Calculations on gaseous TeH (name: tellurium monohydride) with ωB97M-V//ωB97X-D3(BJ) yield a change in the cation's energy on relaxing from the neutral's geometry of 0.00 eV and a change in the anion's energy on relaxing from the neutral's geometry of 0.00 eV.
With ωB97M-V//ωB97X-D3(BJ), we obtain for gaseous SnH2(OH2) (name: aquadihydridotin) a change in the cation's energy on relaxing from the neutral's geometry (the cation is in loosely held pieces) of -1.14 eV and a change in the anion's energy on relaxing from the neutral's geometry (the anion is in loosely held pieces) of -0.96 eV.
With ωB97M-V//ωB97X-D3(BJ), we obtain for gaseous iPrCp (name: isopropylcyclopentadienyl radical) (remark: spin-contaminated) a change in the cation's energy on relaxing from the neutral's geometry (the cation is rearranged) of -0.86 eV.
With ωB97M-V//ωB97X-D3(BJ), we obtain for gaseous AlCl2(dmae) (name: dichloro(2-dimethylaminoethoxo)aluminium) a change in the cation's energy on relaxing from the neutral's geometry of -0.58 eV.